HSE06 gives La-doped wurtzite AlN with La on 4.17% of cation sites (zero stress, one Al46La2N48 special quasirandom structure (SQS), single-domain) (remark: not checked against measurements) a C11 of 370 GPa, a C12 of 138 GPa, a C13 of 110 GPa, a C33 of 356 GPa and a C44 of 109 GPa. HSE06 predicts that wurtzite GaN co-doped with Zn (12.5% of cation sites) and Si (12.5% of cation sites) (zero stress, one Ga36Zn6Si6N48 special quasirandom structure (SQS), single-domain) (remark: not checked against measurements) has a C11 of 358 GPa, a C12 of 131 GPa, a C13 of 98 GPa, a C33 of 388 GPa and a C44 of 98 GPa. r2SCAN+rVV10 predicts that wurtzite Al0.67Sc0.33N co-doped with Ca (4.17% of cation sites) and Ti (4.17% of cation sites) (zero stress, one Al28Sc16Ti2Ca2N48 special quasirandom structure (SQS), single-domain) (remark: not checked against measurements) has a C11 of 288 GPa, a C12 of 150 GPa, a C13 of 133 GPa, a C33 of 191 GPa and a C44 of 97 GPa. r2SCAN gives ZrO2:Y (Pca2₁, 12.5% cation-site substitution, 3.12% of O sites vacant for charge balance) (film orientation (111), biaxial strain 0%, alloy model: one Zr28Y4O62 SQS, domain state: single, tensor axes: 1 = long axis, 3 = P direction from the fluorite reference) (remark: not checked against measurements; a more distorted form of the stress-free polar phase is lower) a C11 of 325 GPa, a C22 of 361 GPa, a C33 of 374 GPa, a C23 of 129 GPa, a C13 of 108 GPa and a C12 of 133 GPa. r2SCAN predicts that Y-doped wurtzite Al0.67Sc0.33N with Y on 8.33% of cation sites (zero stress, one Al28Sc16Y4N48 special quasirandom structure (SQS), single-domain) (remark: not checked against measurements) has a C11 of 277 GPa, a C12 of 145 GPa, a C13 of 129 GPa, a C33 of 197 GPa and a C44 of 95 GPa. r2SCAN+rVV10 gives Pca21-phase Hf0.5Zr0.5O2 doped with 3.12% Al and 3.12% Ga (cation-site basis) and containing 1.56% compensating O vacancies (O-site basis) (mechanically free, single Hf15Zr15AlGaO63 SQS, monodomain, long axis as 1, polarization as 3, sign of P taken from the fluorite reference) (remark: not checked against measurements) a C11 of 331 GPa, a C22 of 388 GPa, a C33 of 395 GPa, a C23 of 131 GPa, a C13 of 99 GPa and a C12 of 130 GPa. LDA gives polar orthorhombic (Pca21) HfO2 with Er on 6.25% of the cation sites and compensating vacancies on 1.56% of the O sites (stress-free, one quasi-random Hf30Er2O63 cell, single domain, axis 1 the long one and 3 along the polarization as counted from fluorite) (remark: not checked against measurements) a C11 of 409 GPa, a C22 of 400 GPa, a C33 of 392 GPa, a C23 of 137 GPa, a C13 of 135 GPa and a C12 of 168 GPa. r2SCAN predicts that wurtzite GaN co-doped with Sr (25% of cation sites) and Zr (25% of cation sites) (zero stress, one Ga24Sr12Zr12N48 special quasirandom structure (SQS), single-domain) (remark: not checked against measurements) has a C11 of 178 GPa, a C12 of 101 GPa, a C13 of 91 GPa, a C33 of 147 GPa and a C44 of 52 GPa. r2SCAN gives wurtzite AlN co-doped with Zn (8.33% of cation sites) and Si (8.33% of cation sites) ((0001) film, εxx = εyy = +3%, single SQS cell (Al40Zn4Si4N48), single ferroelectric domain) (remark: not checked against measurements) a C11 of 338 GPa, a C12 of 93 GPa, a C13 of 101 GPa, a C33 of 296 GPa and a C44 of 125 GPa. PBEsol gives B-doped wurtzite GaN with B on 16.7% of cation sites ((0001) film, εxx = εyy = -1%, single SQS cell (Ga40B8N48), single ferroelectric domain) (remark: not checked against measurements) a C11 of 407 GPa, a C12 of 152 GPa, a C13 of 101 GPa, a C33 of 394 GPa and a C44 of 102 GPa. r2SCAN predicts that wurtzite GaN with Zn on 12.5% of the cation sites and W on 4.17% of the cation sites (stress-free, one quasi-random Ga40Zn6W2N48 cell, single domain) (remark: not checked against measurements) has a C11 of 327 GPa, a C12 of 128 GPa, a C13 of 95 GPa, a C33 of 343 GPa and a C44 of 86 GPa. HSE06 predicts that wurtzite Al0.67Sc0.33N with Hf on 18.8% of the cation sites and compensating vacancies on 6.25% of the cation sites (stress-free, one quasi-random Al20Sc16Hf9N48 cell, single domain) (remark: not checked against measurements) has a C11 of 261 GPa, a C12 of 163 GPa, a C13 of 136 GPa, a C33 of 123 GPa and a C44 of 122 GPa.